r2SCAN+rVV10 predicts that BaO2(001) (I4/mmm)/Si3N4(10-10) (P6_3/m) has a work of interfacial separation of 1.89 J/m², a shortest interfacial contact distance of 1.57 angstrom and an interfacial dipole of -2.31 eV.